First-principles data

Task: estimate the TM result for Ca2Fe2Pb2C (No. 12) (remark: doubtful: it includes the strain energy of another functional's geometry).
Answer: formation energy 0.02 eV per atom

Task: estimate the LAK result for TiB12 (No. 225).
Answer: formation energy -0.10 eV per atom

Task: estimate the r²SCAN result for Hf4CN2 (P1) (P1 order with 75% unlike pairs).
Answer: formation energy -1.41 eV per atom

Q: What does PBEsol give for tetragonal SrCuO2?
A: The formation energy is -1.81 eV per atom.

Task: estimate the PBEsol result for PdAg3Au3In5 (P3m1).
Answer: formation energy -0.07 eV per atom

Q: What does LAK give for Sc4PdAg2Ga (No. 166) (remark: doubtful: it includes the strain energy of another functional's geometry)?
A: The formation energy is -0.42 eV per atom.

Task: estimate the r²SCAN result for V3Nb3Ge2Si (No. 189).
Answer: formation energy -0.57 eV per atom

Q: What does PET-OMat-S (machine-learned potential) give for Mn5Ni (No. 189)?
A: The formation energy is -0.03 eV per atom.

Task: estimate the PBEsol result for TaZrTi2O8 (P422).
Answer: formation energy -3.10 eV per atom

Task: estimate the r²SCAN result for LuBiK2F8 (No. 123) (remark: doubtful: it includes the strain energy of another functional's geometry).
Answer: formation energy -3.33 eV per atom

Q: What does r²SCAN give for Hf4ZnGaN2 (No. 187)?
A: The formation energy is -1.19 eV per atom.

Q: What does RPA@r2SCAN give for titanium(IV) carbide (No. 194)?
A: The formation energy is -0.47 eV per atom.
In experiments on TiC (Fm-3m), the formation enthalpy is -184.5 kJ/mol, or -0.9561 eV/atom (298 K).

Task: estimate the PBEsol result for Cr2TiTaN4 (No. 8).
Answer: formation energy -1.01 eV per atom

Q: What does vdW-DF3-opt2 give for Sr3WS6 (No. 12) (remark: doubtful: it includes the strain energy of another functional's geometry)?
A: The formation energy is -1.48 eV per atom.

Q: What does SevenNet-l3i5 (machine-learned potential) give for YScCu2O4 (P-3m1)?
A: The formation energy is -2.34 eV per atom.

Task: estimate the PBEsol result for Zr4C2SbS (No. 187).
Answer: formation energy -1.20 eV per atom